crystal, symmetry, system, method, remark, net magnetic moment μ [μB per atom], measured
YCrF6, R-3, -, WC, -, 0.38, -
Fe2Co3Ge, #164, uniaxially strained by -1% along [0001], WC, -, 1.65, -
Mn3GaN (manganese gallium nitride), #123, -, PBEsol, not the ground state, 0.00, -
GdGa3O6, R3, -, AM05+U+SOC, -, 0.70, -
V3O4, I4/mmm, on the lattice of Ti3O4, r2SCAN, "doubtful: the cells may be in different spin or electronic states, so their differences needn't come from the stated change", 0.97, -
MgCdHgMnO4, #8, using the MgCdHgZnO4 cell parameters, r2SCAN, -, 0.59, -
KFe2IO6, #146, -, LDA+U, -, 0.00, -
Hf2CrMn2Fe, #12, -, EV93, doubtful, 0.56, -
Mn3Si, Pm-3m, -, HISS, -, 3.32, -
Co3NiMn4, #229, -, optB88-vdW, -, 2.12, -
Co2FeAl, Fm-3m, "-3% biaxial strain in the (001) plane, other dimensions held", PBEsol+SOC, -, 1.22, unstrained Co2FeAl (Fm-3m): saturation moment per atom = 1.24 μB (bulk)
Nd2AuZnSi2, #187, P = 2 GPa, optB88-vdW+U+SOC, -, 1.12, -
Cu2Sb-type manganese aluminum germanide, -, -, LDA, -, 0.65, "saturation moment per atom = 0.567 μB (Cu2Sb type, spontaneous moment)"
TaCo5, #65, -, WC, -, 0.83, -
RuWO5, #107, -, r2SCAN, -, 0.24, -
Sc4Fe3RuIn4, Imm2, -, HSE06, -, 0.47, -
W3VN4, #156, -, vdW-DF2, -, 0.06, -
Co5Pd, #164, -, PBEsol+SOC, -, 1.45, -
Co8N, #225, +1.5% [001]/[110] shear strain, HSE06, "doubtful: the cells may be in different spin or electronic states, so their differences needn't come from the stated change", 1.68, -
EuPdGe3, #107, using the EuNiGe3 cell parameters, r2SCAN, -, 1.35, -
rhombohedral BFO, -, "(0001) in-plane biaxial strain of -3%, no out-of-plane cell relaxation", LAK, -, 0.00, "BiFeO3 (perovskite): saturation moment per atom = 0.01 μB (in a saturating field, 5 K, weak ferromagnetism of canted antiferromagnet, epitaxial film, SQUID magnetometry)"
Ni5Ag, #123, using the Ni5Cu cell parameters, r2SCAN, -, 0.56, -
L12 MnNi3, #221, "biaxial ε∥ = -1.6%, (001) plane", r2SCAN+SOC, -, 1.37, unstrained Ni0.75Mn0.25 (Pm-3m): saturation moment per atom = 1.02 μB (atomically ordered)
L12 CrPt3, #221, -, MS2, -, 0.68, "saturation moment per atom = 0.545 μB (Cu3Au type, 0 K, ordered state)"
CrCuTe4, P2/m, -, PBEsol, -, 0.42, -
Mg4MnSe2Te3, #44, -, HSE06, not the ground state, 0.50, -
AuCoP, #216, -, HSE06, -, 0.62, -
MnGaSn, #107, "biaxial ε∥ = +1%, (001) plane", HSE06, -, 0.00, -
GdOF, R-3m, -, PBEsol+SOC, -, 2.32, -
MnV4W, F-43m, -, LDA, -, 0.27, -
Mg2Co3Ga, R-3m, -, MN15-L, -, 0.76, -
tetragonal Mn3Ge, -, -, r2SCAN, not the ground state; doubtful, 1.30, "saturation moment per atom = 0.23 μB (D0_22, 298 K, composition Mn3.4Ge)"